CuPd$_2$AuSn$_2$ in P-3m1, at a pressure of 10 GPa | DFT-PBE | density of states within about 0.2 eV of the Fermi level 0.255 states/eV per atom